First-principles data

Q: What does PBEsol on rescaled r2SCAN geometries give for an extra H atom in amorphous TaC (mean over cells, most stable site half filled in equilibrium with ideal H2 gas) (remark: not checked against measurements; the glass itself settled at a site, which makes this unsure; a learned potential made the glass)?
A: The log10 of the gas pressure in bar (25 °C) is -10.4, the log10 of the gas pressure in bar (100 °C) is -7.0 and the log10 of the gas pressure in bar (400 °C) is -0.8.